HSE06 run on BaTbCuSeS2 [Pnma] (remark: 4f levels left out) finished: calculated bandgap = 1.95 eV
DD-r2SCANH with spin-orbit coupling run on Al2Ge2TeO10 [P42/mnm] finished: calculated bandgap = 5.13 eV
r2SCAN run on ThO [Fm-3m] finished: calculated bandgap = 0.00 eV
HSE06 run on Gd2BeB2O7 [P-421m] finished: calculated bandgap = 6.88 eV
r2SCAN run on CdMnHf2O7 [Cmcm] finished: net spin moment = 0.27 μ_B/atom
r2SCAN run on Ta8AsS(001) slab [Pmma] finished: specific surface energy = 0.12 J m-2
r2SCAN run on Mn2TaAl [Fm-3m] finished: G = 75 GPa, modulus of elasticity = 184 GPa
r2SCAN run on Ta2C [Cmce] finished: theoretical density = 14.99 g cm⁻³, cohesive energy of the solid = 8.50 eV/atom, total density of states (TDOS) at EF = 0.26 per eV per atom; vs expt.: Ta2C (P-3m1): density 15.1 g/cm³ (298 K); Ta2C (hexagonal): cohesive energy 8.58 eV per atom (atomization energy from thermochemical data at 298 K)
r2SCAN+rVV10 run on KLaIn2Pb2 [I4/mmm] finished: net spin moment = 0.00 μ_B/atom
r2SCAN run on RuIrZn6 [P-3m1] finished: G = 55 GPa, modulus of elasticity = 149 GPa
r2SCAN run on Hf2Al2PbC3 [R-3m] finished: net spin moment = 0.00 μ_B/atom
r2SCAN run on LaP (lanthanum phosphide) [P63/mmc], (11-22) surface (remark: may be polar) finished: specific surface energy = 1.07 J m-2
r2SCAN run on Hf3GeSi5 [Cmcm] finished: formation enthalpy = -0.55 eV/atom
r2SCAN run on Be3BN3 [R3m] finished: net spin moment = 0.00 μ_B/atom
r2SCAN run on Zn3AsTe2 [Cmc21] finished: formation enthalpy = -0.35 eV/atom
G0W0 from r2SCAN (with r2SCAN's spin-orbit coupling added) run on LiAc2NbO6 [P21/c] finished: calculated direct bandgap Eg,dir (G0W0 with SOC) = 5.60 eV, calculated difference between the direct and fundamental band gaps (G0W0+SOC) = 0.07 eV